DFT-r2SCAN gives Ag substituting for Pd in Co3PdNi6 (P21/m) (1 in 4) a ΔE_sub of 0.78 eV.

DD-r2SCANH gives NaGeF2Br (No. 11) a calculated band-gap energy of 5.96 eV.

TM gives neutral Va_Cr (6-fold site) in MgCr5S8 (No. 119) (28 atoms/cell) a density of states within about 0.4 eV of the Fermi energy of 0.271 states/eV per atom, a spin polarization near E_F of 99.10 %, a total magnetic moment per cell of 26 μB and a largest on-site spin moment of 3.201 μB.

GW (G0W0 from r2SCAN) gives CaZrV2O8 (No. 119) a calculated minimum direct band gap of 4.543 eV.

DFT-HSE06 gives neutral Li_i in Na3Mg2BiO6 (No. 12) (36-atom cell, chemical potentials of the pure elements) (remark: doubtful: it includes the strain energy of another functional's geometry) a ΔE_f of 0.08 eV.

DFT-PBEsol gives a (001) slab of NbNi3 (t ≈ 14 Å, outermost Nb atoms replaced with Ta) a work function Φ of 4.47 eV.

HISS gives Pt3Pd (0001) (No. 194) (film 7.0 angstroms in thickness) a work function Φ of 6.03 eV.

SOGGA gives a neutral Ni vacancy in CoNiCu2 (R3m) (36-atom cell, from the pure elements) (remark: doubtful: it includes the strain energy of another functional's geometry) a ΔE_f of 1.97 eV.

SevenNet-0 (machine-learned potential) predicts that a neutral Ba vacancy (next to 3 Ag and 4 Ga) in Ba4Ag3Ga (Pmm2) (32-atom cell, from the pure elements) has a ΔE_f of 1.71 eV.

r2SCAN+D3(BJ)-ATM predicts that a two-dimensional structure of Sn2PtS6 (No. 12) (number of layers: 1) has an EA of 4.88 eV.

mTASK gives W_Al in AlSb (No. 216) (on 1 of 27 sublattice sites) a total magnetic moment per cell of 3.002 μB and a largest on-site spin moment of 2.319 μB.

rev-vdW-DF2 gives Rh_Fe in FeB (No. 63) (on 1 of 12 sublattice sites) a density of states within about 0.4 eV of the Fermi energy of 0.791 states/eV per atom, a spin polarization near E_F of -52.18 %, a total magnetic moment per cell of 11.82 μB and a largest on-site spin moment of 1.321 μB.

DFT-r2SCAN predicts that As_Ge (site 2 of 3) in Sn3Si4Ge7 (No. 146) (on 1 of 14 sublattice sites) has a lattice constant a of 10.85 Å, a c lattice constant of 10.06 Å, an average nearest-neighbor distance at the 4-coordinate dopant site of 2.509 Å and a relative variation of the volume per atom of 1.181 %.

DFT-PBEsol predicts that a neutral Sn interstitial in ZrTi6Sn4 (R-3m) (33-atom cell, from the pure elements) has a ΔE_f of 3.32 eV.

DFT-r2SCAN predicts that Pb4Si4Ge3C5 (No. 44) has an average distance d_avg from C to the 4 nearest atoms of 2.135 Å.

PET-OMat-S (machine-learned potential) predicts that NiRu2Cu2Al5 (Cm) has a modulus of rigidity (Hill average) of 57.20 GPa, a Young's modulus (Voigt–Reuss–Hill average) of 150.5 GPa, a maximum phonon frequency at Γ (simulation cell) of 373.4 cm⁻¹, a polycrystalline Poisson's ratio ν (Hill average) of 0.316, a polycrystalline longitudinal sound velocity of 5.917 km s⁻¹ and a transverse wave speed c_T in a polycrystalline solid of 3.072 km s⁻¹.

DFT-HSE06 gives N_O (site 1 of 2) in ScGe2TaO8 (No. 119) (on 1 of 32 sublattice sites) a calculated widest DOS gap near the Fermi level E_F of 2.581 eV, a calculated energy gap between occupied and unoccupied states of 2.581 eV, a total magnetic moment per cell of 1 μB and a largest on-site spin moment of 0.649 μB.

r2SCAN-L gives TaSn2 (No. 181) a calculated band-gap energy of 0.00 eV.

DFT-r2SCAN gives Al2Ge2O7 (001) (No. 15) (film 9.1 angstroms in thickness) an avg. NN distance r_NN of 1.742 Å, a geometric slab thickness excluding atomic radii of 7.545 Å and a shortest interatomic distance d_min of 1.698 Å.

DFT-PBEsol gives SrCuBi (11-20) (No. 160) (film 4.6 angstroms in thickness) a work function Φ of 2.63 eV.

HISS gives HfSi2C3 (100) (No. 44) (film 4.8 angstroms in thickness) a calculated minimum direct band gap of 0.936 eV.

DFT-r2SCAN gives Ga_Al (5-fold site) in Ca2Pt4Al3Si (No. 115) (on 1 of 12 sublattice sites) a ΔE_sub of 0.30 eV.

Experimentally, Ni (Fm-3m) has a mean surface energy of 1.94 J/m² (at melting point, in vacuum, zero creep). DFT-r2SCAN predicts that Ni (0001) (No. 166) (film 12.0 angstroms in thickness) has a surface energy of 2.01 J m-2.

DFT-PBEsol predicts that Fe_B in w-BN (on 1 of 36 sublattice sites) has a total magnetic moment per cell of 5 μB and a largest on-site spin moment of 3.285 μB.